Compound & Space group & Case & Theory & Remark & Result \\
\hline
bare Mo(110) & - & tricarbonyl(cycloheptatriene)molybdenum adsorbed on a full inhibitor layer of pyridine (bound by pyridine → C5H4N* + ½ H2; 4.6 per nm²), 1.54 nm² cell, gas at 10 Pa & transition-state theory on optB88-vdW//r2SCAN+rVV10 & not checked against measurements; with estimated vibrations & log10 of the equilibrium fractional coverage by the intact molecule, ignoring reactions (250 °C) -7.8 \\
pair of neutral Rh and Pd atoms in vacuum & - & lowest potential curve found, separated-atom asymptote set to zero & scalar-relativistic CCSD(T) & not checked against measurements & interaction energy (1.1 Å apart) 125.5 eV; interaction energy (1.2 Å apart) 79.67 eV; interaction energy (1.3 Å apart) 49.81 eV; interaction energy (1.4 Å apart) 30.67 eV; interaction energy (1.6 Å apart) 10.86 eV \\
monoclinic ZrO2 & P21/c & Mn on Zr's site, in its lowest form at each charge & DD-r2SCAN & the supercell may bias an open shell's anisotropy; not checked against measurements & slope of the formation energy with tensile biaxial strain in the (001) plane (charge 0) 194 meV/%; slope of the formation energy with tensile strain under uniaxial stress along [100] (charge 0) 26 meV/% \\
InN & P6₃mc & substitutional Zr solute on the In site at the (0001) deformation fault (I2), in the q = +1 charge state & PBEsol on r2SCAN geometries & not checked against measurements & segregation energy (on the site nearest the fault plane, negative if bound, from the side of the polar fault on which the guest's energy is lower) 0.172 eV; segregation energy (on the lowest site near the fault, negative if bound, from the side of the polar fault on which the guest's energy is lower) 0.009 eV \\
gas-phase dissociative ionization e⁻ + NiPr2 → NiPr⁺ (rearranged) + iPr + 2 e⁻ & - & parent molecule: diisopropylaminyl radical & ωB97M-V//ωB97X-D3(BJ) & not checked against measurements & thermochemical threshold energy at 0 K 9.46 eV \\
zinc blende Ge₀.₅Si₀.₅ & - & substitutional Re impurity at the Si site (Re_Si), ordered model, q = -1 & r2SCAN + T-matrix & not checked against measurements; the real, disordered material conducts heat much less well & resonant phonon-scattering frequency 2.0 THz \\
LaPdSb & P6₃/mmc & geometry optimized at the r²SCAN level & r2SCAN + Boltzmann transport with a constant mean free path & this method missed its lab check; without dispersion, so weakly bound layers or chains may lie too far apart; its Fermi surface is small, so slight doping could change this greatly; the bands' parts of the mean Hall coefficient nearly cancel, so unequal scattering could change even its sign; so anisotropic that a polycrystal's value can lie far from the mean & apparent carrier density from the size of the mean Hall coefficient at 295 K 0.493 ×10²² cm⁻³; Hall mobility at 295 K per nm of mean free path 0.843 cm²/(V s) \\
a-In–Ga–Zn–O with cation ratio In:Ga:Zn = 5:1:6 & - & In atom (bonded to 6 O at 2.12 to 2.36 Å), non-defective cell, melt-quench realization 4 & HSE06 on r2SCAN geometries & such values missed their lab check, which had only other elements; a learned potential made the glass; the sign means little, as η is near 1 & quadrupole coupling C_Q of ¹¹⁵In 183 MHz \\
GaN (wurtzite), Be content 16.7% and Ti content 16.7% of cation sites & - & cell and ions relaxed to zero stress, single Ga₃₂Be₈Ti₈N₄₈ SQS cell & r2SCAN meta-GGA & not checked against measurements & longitudinal sound speed along c at open circuit 7.81 km/s \\
N in place of one Ni atom 3.3 Å below the Ni/Si-terminated NiSi(010) surface & - & axes b < a < c, N relaxes off the site & r2SCAN+rVV10 on rescaled rev-vdW-DF2 geometries & the same calculation in rev-vdW-DF2 missed its lab check on pure metals & substitution energy (N taken from gaseous NH3 minus 3/2 H2, Ni returned to ferromagnetic solid Ni) 2.63 eV; segregation energy (from the like site 5.0 Å deep, negative if this site is favored) -0.30 eV \\
process HBr + Sn(OH)₂(CH₃)(OSn(OH)₂(CH₃)) → SnBr(OH)₂(CH₃) + Sn(OH)₃(CH₃) in the aqueous phase & - & 1 M undissociated species in pure water, implicit solvent only & ωB97M-V/C-PCM//B3LYP-D4 & checked against only a few measurements & Gibbs energy of reaction at 25 °C -76.5 kJ/mol \\
the aqueous cleavage of the Ge-Ge bond of Ge(SiH3)2(OH)-GeH3 (a cluster model of SiGe) by HF & - & 3 further explicit waters, etchant at 1 mol/L, direct path with no adduct & ωB97M-V/SMD//B3LYP-D4 & this method missed its lab check; ωB97M-V's barriers for Ge and SiGe are far above those from measured etch rates & gas-phase electronic part of the Gibbs energy barrier at 25 °C 136.2 kJ/mol; continuum solvation part of the Gibbs energy barrier at 25 °C -47.4 kJ/mol; zero-point part of the Gibbs energy barrier at 25 °C -2.5 kJ/mol; thermal enthalpy part of the Gibbs energy barrier at 25 °C 0.3 kJ/mol; entropic (-TΔS) part of the Gibbs energy barrier at 25 °C 51.7 kJ/mol \\
quartz (SiO₂) & P3₂21 & substitutional Ag impurity at the Si site (Ag_Si), charge 0, spin 1/2, about C2 symmetry, nucleus: O with 1 Si at 1.65 Å and 1 Ag at 2.05 Å, with the most spin, mean of 2 alike & r2SCAN on HSE06 geometries & HSE06, which gave the structure, may spread the hole too far & quadrupole coupling eQVzz/h of ¹⁷O -10.1 MHz; net spin on the atom (in its Voronoi cell) 0.385 electrons \\
pristine W(110) & - & reaction Et2S2 → C2H5S* + C2H5S* (Et2S2 = diethyl disulfide), in-plane cell area 1.13 nm², pressure of the gas 10 Pa & transition-state theory on rev-vdW-DF2//r2SCAN+rVV10 & this method missed its lab check on sticking probabilities; a lower, reacted state exists; an upper limit; no saddle was found & log10 of the reaction probability per collision (250 °C) 0.0 \\
bixbyite In2O3 & Ia-3 & Ca on In's site, C2-symmetric In site, charge -1, no free-carrier scattering, 1e20 defects/cm³ & r2SCAN + T-matrix and Boltzmann transport & this method missed its lab check on dopants that give free carriers & mean phonon-defect scattering rate from the mass change alone (0.5 THz) 0.0065 ns⁻¹; mean phonon-defect scattering rate from the mass change alone (1 THz) 0.098 ns⁻¹; mean phonon-defect scattering rate from the mass change alone (1.5 THz) 0.48 ns⁻¹; mean phonon-defect scattering rate from the mass change alone (2 THz) 1.5 ns⁻¹; mean phonon-defect scattering rate from the mass change alone (3 THz) 7.4 ns⁻¹; mean phonon-defect scattering rate from the mass change alone (4 THz) 28 ns⁻¹ \\
bixbyite Y₂O₃ & - & substitutional Li impurity at the Y site (Li_Y), at the 8a Wyckoff position, CN = 6 (O), d_avg = 2.28 Å, growth conditions most favourable for incorporation, Δμ(Li) = -2.47 eV, Δμ(Y) = -8.04 eV, zero = pure element & r2SCAN with HSE06 band edges + a polaron self-interaction correction & not checked against measurements & formation energy with Fermi level at valence band top (charge -1) 4.98 eV \\